Computed values

clean (110) surface of tungsten, surface W atom (bonded to 2 H and 10 W, and to 2 B of the adsorbate; 0.1 Å above the adsorbate-free surface's top heavy atom) beside reacted B2H6 (split into BH3 (on W), BH2 (on W) and H (on W)), surface concentration Γ = 0.88 nm⁻²; r2SCAN ΔSCF on r2SCAN+rVV10 geometries (remark: its lab check passed, but had no case like this; other products may be lower); W 4f7/2 core-level binding energy relative to EF (calibrated against one experimental peak): 31.44 eV; tungsten 4f7/2 core-electron binding energy shift (ΔCEBE) from the same level in the substrate: 0.05 eV; initial-state term of ΔEB(W 4f7/2) relative to the substrate line: 0.18 eV; final-state contribution to the W 4f7/2 core-level shift relative to the substrate peak: -0.13 eV